crystal, space group, system, theory, remark, result
VTiO4, Pmma, -, DFT (r2SCAN), -, spin polarization around the Fermi energy 99.55 %; largest atomic spin magnetic moment 0.913 μB
Bi3Sr5, P6_3/mcm, "Eu replacing Sr (14-fold site), on 1 of 20 sublattice sites", hybrid DFT (HSE06), -, spin polarization around the Fermi energy 7.90 %; largest atomic spin magnetic moment 7.038 μB
MnRh2Al, Fm-3m, "(110) surface, 6.3 Å film", DFT (PBEsol), doubtful, spin polarization around the Fermi energy 33.43 %
Pd7Ru, Fm-3m, "Mn replacing Ru, on 1 of 4 sublattice sites", hybrid DFT (HSE06), -, spin polarization around the Fermi energy -73.91 %; largest atomic spin magnetic moment 4.614 μB
AlCu2Mn Heusler alloy (110), Fm-3m, 4.1 Å slab, DFT (r2SCAN), doubtful, spin polarization around the Fermi energy -16.18 %
SnTiSc2N, P4/mmm, "Fe replacing Sn, 12.5% Fe-doped", hybrid DFT (HSE06), -, spin polarization around the Fermi energy -3.41 %; largest atomic spin magnetic moment 3.097 μB
Mn2Co2SiGe, Pmn21, -, GAM, -, spin polarization around the Fermi energy -31.82 %; largest atomic spin magnetic moment 3.387 μB
VMg2O4, Fd-3m, "Cl replacing O, 6.25% Cl-doped", DFT (r2SCAN), -, spin polarization around the Fermi energy 99.98 %; total spin magnetic moment of the cell 5 μB; largest atomic spin magnetic moment 1.504 μB